First-principles data

ZrTiSe3 (C2/m) by DFT-r2SCAN → mean Bader charge (Zr) 1.91 e, mean Bader charge (Ti) 1.54 e, mean Bader charge (Se) -1.15 e
Ti6CTe (#166) by DFT-r2SCAN → mean Bader charge (Ti) 0.66 e, mean Bader charge (C) -2.39 e, mean Bader charge (Te) -1.55 e
Na4Zr2Si3O12 (#167) by DFT-r2SCAN → mean Bader charge (Na) 0.90 e, mean Bader charge (Zr) 2.75 e, mean Bader charge (Si) 3.32 e, mean Bader charge (O) -1.59 e
Sr2Ag3Sn4Ge (#115) by DFT-r2SCAN → mean Bader charge (Sr) 1.43 e, mean Bader charge (Ag) -0.57 e, mean Bader charge (Sn) -0.18 e, mean Bader charge (Ge) -0.42 e
PuH2Cl6 (#15) by r2SCAN+rVV10 → mean Bader charge (Pu) 2.24 e, mean Bader charge (H) 0.35 e, mean Bader charge (Cl) -0.49 e
SrCaPd (#62) by DFT-r2SCAN → mean Bader charge (Sr) 1.15 e, mean Bader charge (Ca) 1.22 e, mean Bader charge (Pd) -2.38 e
Zr3NbRh2 (P4/mmm) by DFT-r2SCAN → mean Bader charge (Zr) 1.28 e, mean Bader charge (Nb) -0.67 e, mean Bader charge (Rh) -1.58 e
(H3O)Sc(H5O2)F5·2H2O (Pc) by r2SCAN+rVV10 → mean Bader charge (Sc) 2.25 e, mean Bader charge (O) -1.26 e, mean Bader charge (H) 0.66 e, mean Bader charge (F) -0.78 e
MgPd9Sb2 (P4/mmm) by DFT-r2SCAN → mean Bader charge (Mg) 1.61 e, mean Bader charge (Pd) -0.33 e, mean Bader charge (Sb) 0.70 e
τ-Co20Al3B6 by DFT-r2SCAN → mean Bader charge (Co) -0.16 e, mean Bader charge (Al) 2.03 e, mean Bader charge (B) -0.49 e
RuGe2 (C2/m) by DFT-r2SCAN → mean Bader charge (Ru) -0.42 e, mean Bader charge (Ge) 0.21 e
La2AgAuZn4 (Amm2) by DFT-r2SCAN → mean Bader charge (La) 1.44 e, mean Bader charge (Ag) -0.79 e, mean Bader charge (Au) -1.23 e, mean Bader charge (Zn) -0.22 e
KUBS4 (#11) by DFT-r2SCAN → mean Bader charge (K) 0.85 e, mean Bader charge (U) 2.14 e, mean Bader charge (B) 1.57 e, mean Bader charge (S) -1.14 e
SrCaPdAg (#38) by DFT-r2SCAN → mean Bader charge (Sr) 1.30 e, mean Bader charge (Ca) 1.35 e, mean Bader charge (Pd) -1.48 e, mean Bader charge (Ag) -1.17 e
KTlSnF6 (P-31c) by DFT-r2SCAN → mean Bader charge (K) 0.91 e, mean Bader charge (Tl) 0.92 e, mean Bader charge (Sn) 2.82 e, mean Bader charge (F) -0.78 e
C8H8Br2N4O2Re (#15) by r2SCAN+rVV10 → mean Bader charge (Re) 1.57 e, mean Bader charge (C) 0.68 e, mean Bader charge (O) -1.22 e, mean Bader charge (N) -1.34 e, mean Bader charge (H) 0.23 e, mean Bader charge (Br) -0.52 e
Sr2SnSe3F2 (#62) by DFT-r2SCAN → mean Bader charge (Sr) 1.65 e, mean Bader charge (Sn) 1.30 e, mean Bader charge (Se) -0.95 e, mean Bader charge (F) -0.87 e
Sr6Pd3Ag (#11) by DFT-r2SCAN → mean Bader charge (Sr) 1.15 e, mean Bader charge (Pd) -1.82 e, mean Bader charge (Ag) -1.46 e
Rb2ZnCoF6 (#225) by r2SCAN+U → mean Bader charge (Rb) 0.90 e, mean Bader charge (Zn) 1.52 e, mean Bader charge (Co) 1.54 e, mean Bader charge (F) -0.81 e
Ti5PtSb2 (#140) by DFT-r2SCAN → mean Bader charge (Ti) 1.09 e, mean Bader charge (Pt) -1.98 e, mean Bader charge (Sb) -1.75 e
ZrMn2C2 (#164) by DFT-r2SCAN → mean Bader charge (Zr) 1.79 e, mean Bader charge (Mn) 0.76 e, mean Bader charge (C) -1.65 e
beta-Sr2CrO4 by r2SCAN+U → mean Bader charge (Sr) 1.62 e, mean Bader charge (Cr) 1.92 e, mean Bader charge (O) -1.29 e
Ag5AsO6 (#12) by DFT-r2SCAN → mean Bader charge (Ag) 0.75 e, mean Bader charge (As) 2.76 e, mean Bader charge (O) -1.09 e
Y3Rh4Ge4 (Immm) by DFT-r2SCAN → mean Bader charge (Y) 1.70 e, mean Bader charge (Rh) -0.78 e, mean Bader charge (Ge) -0.50 e